Compound & System & Theory & Remark & Thermodynamically stable charge state for all Fermi levels in the Si0.75Ge0.25 gap [e] \\
\hline
a Si dangling bond (backed by two Si and one Ge) with added F near the interface of nitrided SiO2 on Si0.75Ge0.25(110) strained to Si & 1.0 Å into the Si0.75Ge0.25 from interface 2 & r2SCAN & one site in one model; shallow levels aren't counted; a lower structure may be missing & 0.00 \\